Computed values

crystal, symmetry, case, theory, remark, ⁶⁹Ga isotropic hyperfine coupling [MHz], Ga-69 dipolar hyperfine constant A_dip (A∥ = A_iso + 2A_dip) [MHz]
beta-Ga2O3, C2/m, "In_Ga–O_i center, charge -1, spin 1/2, on the Ga site with 6 O at a mean 2.00 Å, about C1 symmetry, nucleus: Ga with 6 O at 1.85 to 2.10 Å, 3.36 Å from the atom with the most spin", PBEsol on HSE06 geometries, this charge is never the stable one; the isotropic part lacks core polarization, -29.4, 0.72